Computed values

rock-salt MgO with 4 Ba for Mg in 16 formula units, one quasi-random cell, stress-free, space group P1 | r²SCAN+rVV10 (remark: not checked against measurements; the rock-salt cell is probably only metastable; the rock-salt cell is partly reconstructed) | largest displacement of Ba from its ideal site 0.86 Å